Compound	Case	Functional	Remark	Result
c-Si (Fd-3m) at a substitutional Al doping level of 2.3×10²⁰ cm⁻³ (atomic fraction 0.463%)	periodic dopants in the neutral charge state, lattice vectors of the r2SCAN-relaxed undoped host, spin-orbit effects omitted	TASK on r²SCAN geometries	the same calculation in HSE06 missed its lab check	calculated band gap change of the undoped host at the same hole concentration in a jellium background 0.005 eV; optical effective mass for the same hole doping modelled by a uniform neutralising background instead of dopants 0.305 m_e; ħω_p (unscreened, undoped host with jellium background, equal hole density) 1.02 eV
heavily tellurium-doped 3C-SiC (F-43m, doping concentration 1.8×10²¹ cm⁻³, 3.7% Si-site substitution)	non-SOC calculation, ordered array of charge-neutral dopants, undoped r2SCAN cell parameters, dopant point group -43m	LAK on r²SCAN geometries	the same calculation in HSE06 missed its lab check; another form is close in energy, and other methods may prefer it	calculated carrier-induced bandgap shift at matched electron density (undoped host, uniform neutralising background) -0.122 eV; electron optical effective mass (undoped host, same electron concentration, jellium background) 0.424 m_e; Drude plasma frequency of the pristine host with the same electron concentration and a uniform compensating background 3.41 eV
2H-MoS2 (P63/mmc) with P on 2.08% of the S sites (7.7×10²⁰ cm⁻³)	bulk layered crystal, periodic array of neutral dopants, at the undoped r2SCAN+rVV10 lattice, no spin-orbit coupling	r²SCAN on r²SCAN+rVV10 geometries	the same calculation in HSE06 missed its lab check	calculated band gap change of the undoped host at the same hole concentration in a jellium background 0.009 eV; optical effective mass for the same hole doping modelled by a uniform neutralising background instead of dopants 0.861 m_e; ħω_p (unscreened, undoped host with jellium background, equal hole density) 1.11 eV
1.3×10²¹ cm⁻³ P-doped SiC (polytype 4H, P63mc, C-site dopant fraction 2.78%)	r2SCAN cell dimensions of the dopant-free crystal, periodic neutral dopants, h site 4-fold coordinated by Si, local point group 3m, spin-orbit effects excluded	LAK on r²SCAN geometries	the same calculation in HSE06 missed its lab check; another form is close in energy, and other methods may prefer it	calculated carrier-induced bandgap shift at matched electron density (undoped host, uniform neutralising background) -0.034 eV; electron optical effective mass (undoped host, same electron concentration, jellium background) 0.454 m_e; Drude plasma frequency of the pristine host with the same electron concentration and a uniform compensating background 2.02 eV
Zr-doped InGaZnO4 (R3m, 25% of Ga sites substituted, 3.1×10²¹ cm⁻³)	Ga and Zn ordered into separate layers, periodic impurities in the neutral charge state, lattice vectors from r2SCAN before doping, SOC off	HSE06 on r²SCAN geometries	this method missed its lab check	calculated carrier-induced bandgap shift at matched electron density (undoped host, uniform neutralising background) -0.244 eV; shift of the absorption edge to higher energy in the dopant-free host with the same number of extra electrons in jellium 1.878 eV; electron optical effective mass (undoped host, same electron concentration, jellium background) 0.610 m_e; Drude plasma frequency of the pristine host with the same electron concentration and a uniform compensating background 2.63 eV
SiGe (F-43m) with Bi on 3.7% of the Si sites (8.7×10²⁰ cm⁻³)	ordered alloy, periodic array of neutral dopants, at the undoped r2SCAN lattice, no spin-orbit coupling	LAK on r²SCAN geometries	the same calculation in HSE06 missed its lab check	calculated carrier-induced bandgap shift at matched electron density (undoped host, uniform neutralising background) -0.004 eV; electron optical effective mass (undoped host, same electron concentration, jellium background) 0.385 m_e; Drude plasma frequency of the pristine host with the same electron concentration and a uniform compensating background 1.76 eV
c-Si (Fd-3m) at a substitutional Ga doping level of 7.7×10²⁰ cm⁻³ (atomic fraction 1.56%)	periodic dopants in the neutral charge state, lattice vectors of the r2SCAN-relaxed undoped host, spin-orbit effects omitted	LAK on r²SCAN geometries	the same calculation in HSE06 missed its lab check	calculated band gap change of the undoped host at the same hole concentration in a jellium background 0.016 eV; optical effective mass for the same hole doping modelled by a uniform neutralising background instead of dopants 0.382 m_e; ħω_p (unscreened, undoped host with jellium background, equal hole density) 1.67 eV
2H-WS2 (P63/mmc) containing 2.3×10²¹ cm⁻³ substitutional Br_S defects (6.25% of S sites)	neutral dopants periodically arranged in the layered bulk, cell fixed to the undoped r2SCAN+rVV10 one, spin-orbit interaction omitted	HSE06 on r²SCAN+rVV10 geometries	this method missed its lab check	calculated carrier-induced bandgap shift at matched electron density (undoped host, uniform neutralising background) -0.037 eV
bulk GaN (P63mc) in which tellurium occupies 2.78% of the nitrogen positions (impurity density 1.2×10²¹ cm⁻³)	periodic dopants in the neutral charge state, lattice vectors of the r2SCAN-relaxed undoped host, spin-orbit effects omitted	HSE06 on r²SCAN geometries	this method missed its lab check	calculated carrier-induced bandgap shift at matched electron density (undoped host, uniform neutralising background) -0.132 eV; shift of the absorption edge to higher energy in the dopant-free host with the same number of extra electrons in jellium 1.437 eV; electron optical effective mass (undoped host, same electron concentration, jellium background) 0.436 m_e; Drude plasma frequency of the pristine host with the same electron concentration and a uniform compensating background 1.96 eV
P-4m2 Si3Ge doped with 1.5×10²¹ cm⁻³ Ga (4.17% of the Si sites)	ordered alloy, periodic array of neutral dopants, site beside 2 Si and 2 Ge, at the undoped r2SCAN lattice, site symmetry mm2, no spin-orbit coupling	LAK on r²SCAN geometries	the same calculation in HSE06 missed its lab check; another form is close in energy, and other methods may prefer it	calculated band gap change of the undoped host at the same hole concentration in a jellium background 0.030 eV; optical effective mass for the same hole doping modelled by a uniform neutralising background instead of dopants 0.391 m_e; ħω_p (unscreened, undoped host with jellium background, equal hole density) 2.31 eV
bulk ZnO (P63mc) in which niobium occupies 6.25% of the zinc positions (impurity density 2.6×10²¹ cm⁻³)	periodic dopants in the neutral charge state, lattice vectors of the r2SCAN-relaxed undoped host, spin-orbit effects omitted	TASK on r²SCAN geometries	the same calculation in HSE06 missed its lab check	calculated carrier-induced bandgap shift at matched electron density (undoped host, uniform neutralising background) -0.145 eV; shift of the absorption edge to higher energy in the dopant-free host with the same number of extra electrons in jellium 1.833 eV; electron optical effective mass (undoped host, same electron concentration, jellium background) 0.556 m_e; Drude plasma frequency of the pristine host with the same electron concentration and a uniform compensating background 2.56 eV
In2O3 (cubic, Ia-3) with 6.25% Ti occupancy of the In sublattice (1.9×10²¹ cm⁻³)	periodically repeated neutral dopants, site with 6 O neighbors and point symmetry 2, r2SCAN lattice constants of the pristine host, no SOC	DFT (r2SCAN)	the same calculation in HSE06 missed its lab check; another form is close in energy, and other methods may prefer it	calculated carrier-induced bandgap shift at matched electron density (undoped host, uniform neutralising background) -0.041 eV; shift of the absorption edge to higher energy in the dopant-free host with the same number of extra electrons in jellium 1.685 eV; electron optical effective mass (undoped host, same electron concentration, jellium background) 0.462 m_e; Drude plasma frequency of the pristine host with the same electron concentration and a uniform compensating background 2.39 eV
Si3Ge (P-4m2) with P on 2.08% of the Ge sites (2.5×10²⁰ cm⁻³)	ordered alloy, periodic array of neutral dopants, at the undoped r2SCAN lattice, no spin-orbit coupling	LAK on r²SCAN geometries	the same calculation in HSE06 missed its lab check	calculated carrier-induced bandgap shift at matched electron density (undoped host, uniform neutralising background) 0.002 eV
bulk ZnO (P63mc) in which zirconium occupies 2.78% of the zinc positions (impurity density 1.2×10²¹ cm⁻³)	periodic dopants in the neutral charge state, lattice vectors of the r2SCAN-relaxed undoped host, spin-orbit effects omitted	DFT (r2SCAN)	the same calculation in HSE06 missed its lab check	calculated carrier-induced bandgap shift at matched electron density (undoped host, uniform neutralising background) -0.050 eV; shift of the absorption edge to higher energy in the dopant-free host with the same number of extra electrons in jellium 1.854 eV; electron optical effective mass (undoped host, same electron concentration, jellium background) 0.565 m_e; Drude plasma frequency of the pristine host with the same electron concentration and a uniform compensating background 2.40 eV
W-site-doped 2H-WSe2 (P63/mmc) with an atomic ratio Ta/(W + Ta) of 2% (3.2×10²⁰ cm⁻³)	neutral dopants periodically arranged in the layered bulk, cell fixed to the undoped r2SCAN+rVV10 one, spin-orbit interaction omitted	TASK on r²SCAN+rVV10 geometries	the same calculation in HSE06 missed its lab check	calculated band gap change of the undoped host at the same hole concentration in a jellium background 0.002 eV
In-site-doped InP (F-43m) with 3.1×10²⁰ Be atoms per cm³ (1.56% of that sublattice)	regular array of uncharged dopant atoms, r2SCAN+rVV10-optimized cell of the undoped host, spin-orbit effects omitted	DFT (r2SCAN)	the same calculation in HSE06 missed its lab check	calculated band gap change of the undoped host at the same hole concentration in a jellium background 0.006 eV; increase in the absorption threshold energy on adding the same number of holes to the undoped host in jellium 0.219 eV; optical effective mass for the same hole doping modelled by a uniform neutralising background instead of dopants 0.497 m_e; ħω_p (unscreened, undoped host with jellium background, equal hole density) 0.922 eV
ZnO (P63mc) with Ta on 2.08% of the Zn sites (8.8×10²⁰ cm⁻³)	periodic array of neutral dopants, at the undoped r2SCAN lattice, site symmetry 3m, no spin-orbit coupling	TASK on r²SCAN geometries	the same calculation in HSE06 missed its lab check	calculated carrier-induced bandgap shift at matched electron density (undoped host, uniform neutralising background) -0.045 eV; shift of the absorption edge to higher energy in the dopant-free host with the same number of extra electrons in jellium 1.059 eV; electron optical effective mass (undoped host, same electron concentration, jellium background) 0.431 m_e; Drude plasma frequency of the pristine host with the same electron concentration and a uniform compensating background 1.68 eV
Si (Fd-3m) with In on 0.463% of the Si sites (2.3×10²⁰ cm⁻³)	periodic array of neutral dopants, at the undoped r2SCAN lattice, no spin-orbit coupling	TASK on r²SCAN geometries	the same calculation in HSE06 missed its lab check	calculated band gap change of the undoped host at the same hole concentration in a jellium background 0.005 eV; optical effective mass for the same hole doping modelled by a uniform neutralising background instead of dopants 0.305 m_e; ħω_p (unscreened, undoped host with jellium background, equal hole density) 1.02 eV
c-Ge (Fd-3m) at a substitutional In doping level of 2.0×10²⁰ cm⁻³ (atomic fraction 0.463%)	neutral dopants on a regular lattice, r2SCAN cell of the dopant-free crystal, SOC off, L valley used for the CBM	TASK on r²SCAN geometries	the same calculation in HSE06 missed its lab check; the band edge that is followed isn't the host's outermost in this method	calculated band gap change of the undoped host at the same hole concentration in a jellium background 0.002 eV
InAs (F-43m) with S on 3.12% of the As sites (5.6×10²⁰ cm⁻³)	periodic array of neutral dopants, at the undoped r2SCAN+rVV10 lattice, no spin-orbit coupling	TASK on r²SCAN geometries	the same calculation in HSE06 missed its lab check	calculated carrier-induced bandgap shift at matched electron density (undoped host, uniform neutralising background) -0.019 eV
β-Ga2O3 (space group C2/m) doped with 6.3×10²⁰ cm⁻³ H substituting for 1.11% of the O	periodic supercell, dopant charge state q = 0, site next to 3 Ga (1 on tetrahedral sites), undoped r2SCAN cell parameters, site point group m, SOC not included	DFT (r2SCAN)	the same calculation in HSE06 missed its lab check; another form is close in energy, and other methods may prefer it	calculated carrier-induced bandgap shift at matched electron density (undoped host, uniform neutralising background) -0.008 eV; shift of the absorption edge to higher energy in the dopant-free host with the same number of extra electrons in jellium 0.840 eV; electron optical effective mass (undoped host, same electron concentration, jellium background) 0.389 m_e; Drude plasma frequency of the pristine host with the same electron concentration and a uniform compensating background 1.50 eV
InP (F-43m) with Mg on 1.56% of the In sites (3.1×10²⁰ cm⁻³)	periodic array of neutral dopants, at the undoped r2SCAN+rVV10 lattice, no spin-orbit coupling	TASK on r²SCAN geometries	the same calculation in HSE06 missed its lab check	calculated band gap change of the undoped host at the same hole concentration in a jellium background 0.007 eV; increase in the absorption threshold energy on adding the same number of holes to the undoped host in jellium 0.220 eV; optical effective mass for the same hole doping modelled by a uniform neutralising background instead of dopants 0.488 m_e; ħω_p (unscreened, undoped host with jellium background, equal hole density) 0.931 eV
heavily bismuth-doped 3C-SiC (F-43m) with 0.926% carbon-site substitution (4.5×10²⁰ cm⁻³)	periodic dopants in the neutral charge state, lattice vectors of the r2SCAN-relaxed undoped host, spin-orbit effects omitted	TASK on r²SCAN geometries	the same calculation in HSE06 missed its lab check	calculated carrier-induced bandgap shift at matched electron density (undoped host, uniform neutralising background) -0.014 eV; electron optical effective mass (undoped host, same electron concentration, jellium background) 0.308 m_e; Drude plasma frequency of the pristine host with the same electron concentration and a uniform compensating background 1.42 eV
Ga-site-doped GaAs (F-43m) with 8.1×10²⁰ Sn atoms per cm³ (3.7% of that sublattice)	periodic dopants in the neutral charge state, lattice vectors of the r2SCAN-relaxed undoped host, spin-orbit effects omitted	HSE06 on r²SCAN geometries	this method missed its lab check	calculated carrier-induced bandgap shift at matched electron density (undoped host, uniform neutralising background) -0.040 eV
Hf-doped InGaZnO4 (R3m, 25% of Zn sites substituted, 3.1×10²¹ cm⁻³)	Ga and Zn ordered into separate layers, periodic impurities in the neutral charge state, lattice vectors from r2SCAN before doping, SOC off	DFT (r2SCAN)	the same calculation in HSE06 missed its lab check	calculated carrier-induced bandgap shift at matched electron density (undoped host, uniform neutralising background) -0.028 eV; shift of the absorption edge to higher energy in the dopant-free host with the same number of extra electrons in jellium 2.698 eV; electron optical effective mass (undoped host, same electron concentration, jellium background) 0.786 m_e; Drude plasma frequency of the pristine host with the same electron concentration and a uniform compensating background 3.28 eV
Si-site-doped SiGe (F-43m) with 8.7×10²⁰ In atoms per cm³ (3.7% of that sublattice)	non-SOC calculation, ordered alloy host at its undoped r2SCAN lattice constants, periodic neutral impurity array	LAK on r²SCAN geometries	the same calculation in HSE06 missed its lab check	calculated band gap change of the undoped host at the same hole concentration in a jellium background 0.018 eV; optical effective mass for the same hole doping modelled by a uniform neutralising background instead of dopants 0.343 m_e; ħω_p (unscreened, undoped host with jellium background, equal hole density) 1.87 eV
heavily gallium-doped 3C-SiC (F-43m, doping concentration 1.5×10²¹ cm⁻³, 3.12% Si-site substitution)	periodic dopants in the neutral charge state, lattice vectors of the r2SCAN-relaxed undoped host, spin-orbit effects omitted	HSE06 on r²SCAN geometries	this method missed its lab check	calculated band gap change of the undoped host at the same hole concentration in a jellium background -0.004 eV; optical effective mass for the same hole doping modelled by a uniform neutralising background instead of dopants 0.679 m_e; ħω_p (unscreened, undoped host with jellium background, equal hole density) 1.75 eV
β-Ga2O3 (space group C2/m) doped with 9.5×10²⁰ cm⁻³ Zr substituting for 2.5% of the Ga	ordered array of neutral impurities, 6 nearest-neighbor O, pure host's r2SCAN lattice, spin-orbit coupling neglected	LAK on r²SCAN geometries	the same calculation in HSE06 missed its lab check	calculated carrier-induced bandgap shift at matched electron density (undoped host, uniform neutralising background) -0.005 eV; shift of the absorption edge to higher energy in the dopant-free host with the same number of extra electrons in jellium 1.024 eV; electron optical effective mass (undoped host, same electron concentration, jellium background) 0.427 m_e; Drude plasma frequency of the pristine host with the same electron concentration and a uniform compensating background 1.75 eV
Mo-site-doped 2H-MoS2 (P63/mmc) with an atomic ratio V/(Mo + V) of 4.17% (7.7×10²⁰ cm⁻³)	neutral dopants periodically arranged in the layered bulk, cell fixed to the undoped r2SCAN+rVV10 one, spin-orbit interaction omitted	TASK on r²SCAN+rVV10 geometries	the same calculation in HSE06 missed its lab check; the band edge that is followed isn't the host's outermost in this method	calculated band gap change of the undoped host at the same hole concentration in a jellium background 0.007 eV
S-site-doped 2H-WS2 (P63/mmc) with an atomic ratio As/(S + As) of 2.08% (7.7×10²⁰ cm⁻³)	neutral dopants periodically arranged in the layered bulk, cell fixed to the undoped r2SCAN+rVV10 one, spin-orbit interaction omitted	r²SCAN on r²SCAN+rVV10 geometries	the same calculation in HSE06 missed its lab check	calculated band gap change of the undoped host at the same hole concentration in a jellium background 0.009 eV; optical effective mass for the same hole doping modelled by a uniform neutralising background instead of dopants 0.794 m_e; ħω_p (unscreened, undoped host with jellium background, equal hole density) 1.15 eV
Sn-doped InGaZnO4 (R3m, 25% of In sites substituted, 3.1×10²¹ cm⁻³)	Ga and Zn ordered into separate layers, periodic impurities in the neutral charge state, lattice vectors from r2SCAN before doping, SOC off	TASK on r²SCAN geometries	the same calculation in HSE06 missed its lab check	calculated carrier-induced bandgap shift at matched electron density (undoped host, uniform neutralising background) -0.074 eV; shift of the absorption edge to higher energy in the dopant-free host with the same number of extra electrons in jellium 1.866 eV; electron optical effective mass (undoped host, same electron concentration, jellium background) 0.649 m_e; Drude plasma frequency of the pristine host with the same electron concentration and a uniform compensating background 2.55 eV
Ge-site-doped SiGe (F-43m) with 3.7×10²⁰ Sb atoms per cm³ (1.56% of that sublattice)	non-SOC calculation, ordered alloy host at its undoped r2SCAN lattice constants, periodic neutral impurity array	HSE06 on r²SCAN geometries	this method missed its lab check	calculated carrier-induced bandgap shift at matched electron density (undoped host, uniform neutralising background) -0.015 eV; electron optical effective mass (undoped host, same electron concentration, jellium background) 0.324 m_e; Drude plasma frequency of the pristine host with the same electron concentration and a uniform compensating background 1.25 eV